* SnCu3(10-10) [P63/mmc], 9.5-Å-thick slab: HISS (remark: doubtful: the k-mesh, or the interpolation on it, may be too coarse) vacuum work function 4.4 eV
* ZnPd3Mg2(110) [P4/mmm], 8.4-Å-thick slab: r2SCAN vacuum work function 4.1 eV
* SrPdSb, (11-20) film, about 9 Å thick (on the ordered crystal's own axes), with Bi for the outermost Sb: BLYP vacuum work function 3.2 eV
* ordered Hf0.5Ti0.5MoN2(010) [C2/m], 7.2-Å-thick slab: HSE06 vacuum work function 3.2 eV
* ZnCuPdCa(11-20) [R3m], 8.5-Å-thick slab: vdW-DF-C09 vacuum work function 3.4 eV
* LaNiGe2 [Pnma], (001) surface, 15.7 Å film: r2SCAN+rVV10 vacuum work function 3.9 eV
* FeTi2Si2 [C2/m], (010) surface, 3.7 Å film: HSE06 vacuum work function 4.5 eV
* AlCo2Fe2(0001) [R-3m], 8.3-Å-thick slab: TASK vacuum work function 3.6 eV
* Zr2Ni2Sb, (100) film, about 10 Å thick (on the ordered crystal's own axes), with Cu for the outermost Ni: HSE06 vacuum work function 3.7 eV
* Re2CoO8 [P-3m1], atomically thin sheet, 2-layer stack: LDA vacuum work function 6.8 eV
* Pd3AsSe(001) [C2/m], 12.8-Å-thick slab: HSE03 vacuum work function 4.9 eV
* ZrRuNiIn [F-43m], (110) surface, 4.5 Å film: r2SCAN vacuum work function 4.0 eV
* ordered Hf0.5Ti1.5BiP(11-20) [P3m1], 7.3-Å-thick slab: HSE06 vacuum work function 4.2 eV
* NiFe5, film, in (010) orientation,, t_film ≈ 15 Å, surface ∥ parent {110}_cubic, outermost Fe → Cr: r2SCAN (remark: doubtful: the result may owe much to the strain of another method's geometry) vacuum work function 4.1 eV
* rock-salt ThN [Fm-3m], (001) surface, 15.4 Å film: HISS vacuum work function 2.3 eV [lab value: ThN (Fm-3m): work function 3.1 eV]
* CuAuBa2(11-20) [R3m], 4.5-Å-thick slab: r2SCAN+D4 vacuum work function 2.7 eV
* InNb5(101) [P4/mmm], 9.6-Å-thick slab: r2SCAN vacuum work function 3.6 eV
* Au2Pd5Te(100) [I4/mmm], 6.1-Å-thick slab: r2SCAN vacuum work function 4.9 eV
* Co2CaSi2(100) [I4/mmm], 9.6-Å-thick slab: r2SCAN vacuum work function 4.1 eV
* In3Cu(010) [P21/m], 7.9-Å-thick slab: BEEF-vdW vacuum work function 4.0 eV
* RhTiSi(100) [Pnma], 12.4-Å-thick slab: r2SCAN+SOC vacuum work function 3.4 eV
* Ca3PdCu, (010) film, about 8 Å thick (on the ordered crystal's own axes), with Sr for the outermost Ca: HSE06 (remark: doubtful: this k-mesh is coarse for a metal) vacuum work function 2.8 eV
* Ag6La5Sr, film, in (010) orientation,, ~8 Å thick ({110} of the parent cubic lattice): vdW-DF-cx vacuum work function 2.5 eV
* Y5Ir2 [C2/c], (001) surface, 10.6 Å film: HSE06 vacuum work function 3.1 eV
* NiCo, film, in (001) orientation,, ~8 Å thick ({10-11} of the parent hexagonal lattice), outermost Co replaced by Mn: PBEsol vacuum work function 5.0 eV
* SnAg6Mg8(11-20) [R-3], 8.0-Å-thick slab: PBEsol vacuum work function 3.9 eV
* In4Ir5Fe(101) [P4/mmm], 11.9-Å-thick slab: HSE06 (remark: doubtful) vacuum work function 4.2 eV
* HgSn3SbAs [P21/m], (100) surface, 8.7 Å film: BEEF-vdW vacuum work function 4.3 eV
* Nb2SC MAX phase [P63/mmc], (11-20) surface, 4.9 Å film: r2SCAN vacuum work function 3.9 eV
* Nb3Ta4(0001) [R-3m], 6.6-Å-thick slab: PBEsol vacuum work function 3.9 eV
* Ti2SiAsTe2, point defect As_Ti^{×} in a sheet, calculated in a cell of 24 atoms: HSE06 (remark: doubtful) vacuum work function 4.6 eV
* RhCo2Pt [I-4m2], (100) surface, 7.4 Å film: r2SCAN vacuum work function 4.7 eV